r²SCAN gives K2YPuO4 [P2/m] an enthalpy of formation of -2.9 eV per atom. r2SCAN+U gives CoTiF6 [C2/m] an enthalpy of formation of -3.2 eV per atom. r²SCAN predicts that SrYPt4Si4 [P4mm] has an enthalpy of formation of -1.1 eV per atom. r²SCAN predicts that CoNi5Ir6 [Immm] has an enthalpy of formation of 0.1 eV per atom.